With r2SCAN+D3(BJ), we obtain for MgSnO₂ (Pm) a lattice parameter a of 6.172 Å, a lattice constant b of 3.996 Å and a c of 8.325 Å.
Calculations on Zn substituting for Ga (site 2 of 2) in GaAlP2 (Cm) (12.5% Zn) with DFT (PBE) yield a lattice parameter a of 14.46 Å, a lattice constant b of 3.878 Å, a c of 6.710 Å, a mean distance between the dopant and its 4 nearest neighbours of 2.377 Å and a relative variation of the volume per atom of -0.168 %.
With r2SCAN meta-GGA, we obtain for Y₄Sc₂In₂SN₇ (Cm) (near configuration) a d_min(S–S) of 3.242 Å.
Calculations on TaNbVN₃ (P6̄) with DFT (PBEsol) yield a volume per atom of 10.5 Å³/atom.
Calculations on Al4P3As (Amm2) with PET-MAD-S 1.6+D3(BJ) (machine-learned potential) yield a formation energy of -0.68 eV/atom.
With MACE-MPA-0 (machine-learned potential), we obtain for Cs2Zn2B2AsP3O16 (P1) a formation energy of -2.25 eV/atom.
Calculations on Mg4ZnO5 (R-3m) with DFT (PBE) yield a volume per atom of 9.7 Å³/atom.
With rev-vdW-DF2, we obtain for a two-dimensional structure of α-plumbous oxide (P4/nmm) (thickness of 3 layers) a cleavage energy of 0.29 J m-2.
Calculations on In₄GaAlAs₅P (Cm) with PET-OMAD-S (machine-learned potential) yield a formation energy of -0.24 eV/atom.
Calculations on a two-dimensional structure of InSbSeTe₂ (R3m) (thickness of 2 layers) with DFT-LDA (remark: doubtful: the gap is so narrow that the bands may be inverted) yield an electron effective mass m* of 0.28 mₑ.
With r2SCAN+rVV10, we obtain for a two-dimensional structure of W₂S₃Te (Pmn2₁) (thickness of 2 layers) (remark: doubtful) an ionisation energy of 4.09 eV.
Calculations on a sheet of ZrSnSSe3 (Cm) (2 layers) with HSE06@PBE yield a theoretical band gap of 1.42 eV.
Calculations on CoCu (P6̄m2) with MACE-MPA-0 (machine-learned potential) yield a Hill shear modulus of 59.21 GPa, a VRH Young's modulus of 158.4 GPa, an elastic constant C11 of 278.4 GPa, an elastic constant C12 of 175.1 GPa, an elastic constant C13 of 74.32 GPa and an elastic constant C33 of 273.1 GPa.
Calculations on MgCu4Sn (F-43m) with AM05 yield a DOS within ~0.4 eV of E_F of 0.192 states/eV per atom.
Calculations on a (100) slab of AgCu₂Sn (Pmn2₁) (thickness t = 8.9 Å) with DFT (PBEsol) yield a DOS within ~0.2 eV of E_F of 0.299 states/eV per atom.
With revPBE, we obtain for a (110) slab of AgPb (Pm3̄m) (thickness t = 12.9 Å) an electron work function of 3.85 eV.